Computed values

[HISS] an O vacancy with added N near the interface of amorphous SiO2 on amorphous InGaZnO4, 3.3 Å into the amorphous InGaZnO4 from interface 1 (remark: one site in one model; the glass itself may hold the carrier; includes a wider rearrangement of the stack; its depth differs with its charge; the same calculation in HSE06 missed its lab check): trap energy E_T − E_V for the +1/-1 transition, with respect to the a-InGaZnO4 valence band = 2.66 eV
[TASK] interstitial H near the interface of amorphous Al2O3 on amorphous InGaZnO4, 5.2 Å into the amorphous Al2O3 from interface 2, bonded to 1 O at charge +1, bonded to 3 Al at charge -1 (remark: one site in one model; one charge is only metastable; the same calculation in HSE06 missed its lab check): trap energy E_T − E_V for the +1/0 transition, with respect to the a-InGaZnO4 valence band = 4.77 eV